Within MACE-MPA-0 (machine-learned potential), Co4HfZrGe4 (#65) is found to have a formation energy from the elements of -0.45 eV atom⁻¹. Within r2SCAN, NiAgCu2(1 1 0) (#99) (7.6 Å thick layer) is found to have a N(E) within ~0.2 eV of E_F of 0.591 states/eV per atom. Within r2SCAN, Cu6SeS5 (#156) is found to have a N(E) within ~0.4 eV of E_F of 0.323 states/eV per atom. A neutral vacancy on the Y sublattice (VY) in YAl2N3 (#164) (supercell size: 24 atoms) was studied in LDA (remark: doubtful: the moment doesn't fit the electron count, so bands are partly filled on this k-mesh), where its net magnetic moment of the simulation cell (spin only) equals 2 μB and its largest local magnetic moment (spin contribution) equals 0.169 μB. Within LDA, a (0001) thin film of CoNi2 (~12 Å slab cut parallel to the {111} planes of the cubic parent structure) is found to have a N(E) within ~0.2 eV of E_F of 1.319 states/eV per atom, an electron spin polarization in an energy window around E_F of -74.70 % and a largest local magnetic moment (spin contribution) of 1.685 μB. Within PBE, a neutral Mg-on-Co antisite defect (MgCo) in Mg2CoO4 (#227) (supercell size: 28 atoms) (remark: doubtful: the moment doesn't fit the electron count, so bands are partly filled on this k-mesh) is found to have a net magnetic moment of the simulation cell (spin only) of 5.869 μB and a largest local magnetic moment (spin contribution) of 2.939 μB. Within PET-OMat-S (machine-learned potential), ScInGa2N4 (Pm) is found to have an atomic volume of 13.5 A^3/atom. Cu substituting for Fe in a sheet of FeBr2 (14.3% Cu) was studied in PBEsol, where its work function equals 5.25 eV. Within LDA, SrZrO2 (R3m) (remark: doubtful: the gap is so narrow that the bands may be inverted) is found to have an effective mass of electrons of 1.18 mₑ. Within PBEsol, ZrCrCN(11-20) (#156) (7.6 Å thick layer) is found to have a work function of 3.19 eV. Within MACE-MPA-0+D3(BJ) (machine-learned potential), SnHf2TiO8 (P3m1) is found to have a maximum zone-centre phonon frequency ω_max of the modelled cell of 920.5 1/cm. Within SevenNet-l3i5 (machine-learned potential), the (100) surface of HfZrO4 (Pmmn) (7.2 Å film) is found to have an E_surf of 0.89 J/m^2.